rhodium silicide on an AlGaN2(10-10) substrate was studied in r2SCAN with HSE06 band edges (remark: this method failed its lab check), where its Schottky barrier height for electrons equals 1.86 eV and its Schottky barrier height for holes equals 2.32 eV.
Within r2SCAN+rVV10 with HSE06 band edges, a tantalum nitride (10-10) (P-62m)/rhombohedral gallium oxide (0001) stack (remark: this method failed a lab check: a barrier's change between two metals on one substrate) is found to have a Schottky barrier height for electrons of 0.40 eV and a Schottky barrier height for holes of 4.23 eV.
Within r2SCAN+rVV10 with HSE06 band edges, a copper(001) coating on tetragonal zirconia-type hafnium oxide (001) is found to have a Schottky barrier height for electrons of 1.71 eV.
LaPb3 on an aluminum nitride (10-10) substrate was studied in r2SCAN with HSE06 band edges (remark: this method failed its lab check), where its Schottky barrier height for electrons equals 2.40 eV and its Schottky barrier height for holes equals 3.21 eV.
a copper diselenide (101)/germanium selenide (100) stack was studied in r2SCAN+rVV10 with HSE06 band edges (remark: this method failed a lab check: a barrier's change between two metals on one substrate), where its Schottky barrier height for electrons equals 1.26 eV and its Schottky barrier height for holes equals 0.07 eV.
Within r2SCAN with HSE06 band edges, PtAl2 on CdS(10-10) (remark: this method failed its lab check) is found to have a Schottky barrier height for electrons of 0.03 eV and a Schottky barrier height for holes of 2.13 eV.
Within r2SCAN with HSE06 band edges, VNi2Ga on a β-Ga2O3(001) substrate (remark: this method failed its lab check) is found to have a Schottky barrier height for electrons of 0.60 eV and a Schottky barrier height for holes of 3.59 eV.
a nickel monoaluminide (111)/distrontium silicide (100) stack was studied in r2SCAN+rVV10 with HSE06 band edges (remark: this method failed a lab check: a barrier's change between two metals on one substrate), where its Schottky barrier height for electrons equals 0.32 eV and its Schottky barrier height for holes equals 0.47 eV.
Within r2SCAN with hybrid band edges, a-Ge0.9Ti0.1O2 on a gallium nitride substrate (remark: a learned potential made the glass; this method failed a lab check: barrier for electrons) is found to have a barrier height for electrons going from GaN to Ge0.9Ti0.1O2 of 1.219 eV.
P-6m2 MoP(10-10) on P41212 TeO2(110) was studied in r2SCAN+rVV10 with HSE06 band edges (remark: this method failed a lab check: a barrier's change between two metals on one substrate), where its Schottky barrier height for electrons equals 2.54 eV and its Schottky barrier height for holes equals 1.58 eV.
Within r2SCAN with HSE06 band edges, tungsten digermanide on a zinc oxide (0001) substrate (remark: this method failed its lab check) is found to have a Schottky barrier height for electrons of 0.03 eV and a Schottky barrier height for holes of 2.46 eV.
palladium monotelluride on a SiGe(100) substrate was studied in r2SCAN with HSE06 band edges (remark: this method failed its lab check), where its Schottky barrier height for electrons equals 0.78 eV and its Schottky barrier height for holes equals 0.25 eV.